DFT results

PBEsol run on Ti7MoN8 (space group Fm-3m) finished: volume = 9.3 Å³/atom
r2SCAN run on SrAu2Zn9 (space group I41/amd) finished: volume = 16.7 Å³/atom
r²SCAN+rVV10 run on Sb4As3Te (space group Pm, no. 6) finished: volume = 27.2 Å³/atom
r2SCAN run on Ag2P2O7 (space group C2/m, no. 12) finished: volume = 12.7 Å³/atom